clean TiN(100) surface, surface Ti atom (bonded to H and 5 N; 0.1 Å above the adsorbate-free surface's top heavy atom) beside reacted tBuCOOH (split into C5H9O2 (on Ti) and H (on Ti)), coverage 0.86 × 10¹⁴ cm⁻² / RPBE ΔSCF on r2SCAN+rVV10 geometries (remark: its lab check passed, but had no case like this; other products may be lower) / titanium 2p3/2 core-electron binding energy shift (ΔCEBE) from the same level in the substrate 0.19 eV
clean TiC(100) surface, surface Ti atom (bonded to 5 C; 0.1 Å below the surface's top heavy atom; one of 13 alike) / r2SCAN ΔSCF on r2SCAN+rVV10 geometries (remark: its lab check passed, but had no case like this) / titanium 2p3/2 core-electron binding energy shift (ΔCEBE) from the same level in the substrate -0.18 eV / initial-state contribution to the Ti 2p3/2 core-level shift relative to the substrate peak -0.03 eV / core-hole screening contribution to the Ti 2p3/2 BE shift relative to the substrate signal -0.15 eV
clean (001)-oriented C54 TiSi2 surface, surface Ti atom (bonded to H and 8 Si, and to S of the adsorbate; level with the adsorbate-free surface's top heavy atom) beside reacted H2S (split into SH (on Si and Ti) and H (on Si and Ti)), coverage 0.64 × 10¹⁴ cm⁻² / PBEsol ΔSCF on r2SCAN+rVV10 geometries (remark: its lab check passed, but had no case like this; the thin slab distorts; the surface is metastable, as it has a lower form; other products may be lower) / titanium 2p3/2 core-electron binding energy shift (ΔCEBE) from the same level in the substrate 0.57 eV
clean anatase TiO2(101), surface Ti atom (bonded to 5 O, and to Cl of the adsorbate; 0.4 Å below the adsorbate-free surface's top heavy atom) beside reacted SiMe3Cl (split into C3H9Si (on O) and Cl (on Ti)), coverage 0.86 × 10¹⁴ cm⁻² / HSE06 ΔSCF on r2SCAN+rVV10 geometries (remark: its lab check passed, but had no case like this; other products may be lower; less sure for a transition metal in a compound) / titanium 2p3/2 core-electron binding energy shift (ΔCEBE) from the same level in the substrate -0.16 eV
pristine am-Al2O3 surface, Ti atom (in Cl3Ti; bonded to 3 Cl, and to 2 O of the surface) of reacted TiCl4 (split into Cl3Ti (on Al and O) and Cl (on Al)), coverage 0.90 × 10¹⁴ cm⁻² / r2SCAN ΔSCF on r2SCAN+rVV10 geometries (remark: not checked against measurements; one small patch, and a learned potential made the glass; other products may be lower; less sure, as electrons probably drifted into a level that the hole pulls down; less sure for a transition metal in a compound) / Ti 2p3/2 binding energy shift relative to Ti bonded to 4 Cl in gas-phase TiCl4 -0.75 eV / Ti 2p3/2 final-state shift (screening part only) vs. Ti bonded to 4 Cl in TiCl4(g) -1.15 eV
bare Rh(111) slab, Ti atom (bonded to 4 Cl, and to Rh of the surface) of intact adsorbed TiCl4, coverage 1.01 × 10¹⁴ cm⁻² / PBEsol ΔSCF on r2SCAN+rVV10 geometries (remark: not checked against measurements; less sure for a transition metal in a compound) / Ti 2p3/2 binding energy shift relative to Ti bonded to 4 Cl in gas-phase TiCl4, with the work function of the adsorbate-free surface added -4.47 eV